First-principles data

A free-standing 1.78 nm thick (110) film of Mo (space group Im-3m) (8 atomic layers, 300 K, current along [001]) was studied in PBEsol + non-self-consistent spin-orbit coupling on rescaled r2SCAN geometries (remark: not checked against measurements), where its ballistic conductance per unit width equals 31.5 G₀/nm, its ballistic electrical conductance divided by cross-section area equals 1.38 ×10¹⁵ S/m², its bulk-normalized ballistic conductance per area equals 1.07 and its conductivity relative to bulk at the same constant relaxation time equals 0.920.